cluster of 5 Rh atoms on the bare TiN(100) surface, no reaction with the surface / RPBE (remark: the same calculation in r2SCAN+rVV10 missed its lab check) / energy of the heaped or upright form less the flat-lying form -1.01 eV
W_n (n = 2) on a fluorinated α-Al₂O₃(0001) slab with 15.3 bridging F per nm², no reaction with the surface / rev-vdW-DF2 (remark: the same calculation in r2SCAN+rVV10 missed its lab check; the flat form isn't level) / energy of the heaped or upright form less the flat-lying form 0.01 eV
Cu(111)-supported W6 cluster, no reaction with the surface / r²SCAN+rVV10 (remark: this method missed its lab check; a larger cell may hold a lower, longer shape; rests on an intact structure that is metastable against reacting with the surface) / energy of the heaped or upright form less the flat-lying form -0.52 eV
a 3-atom Ir cluster on α-cristobalite SiO2(101) with 2.4 OSiMe3 and 2.4 OH per nm², unreacted with the surface / PBEsol (remark: the same calculation in r2SCAN+rVV10 missed its lab check; may include a change of the surface itself; an atom lies within the surface; rests on an intact structure that is metastable against reacting with the surface) / energy of the heaped or upright form less the flat-lying form 0.71 eV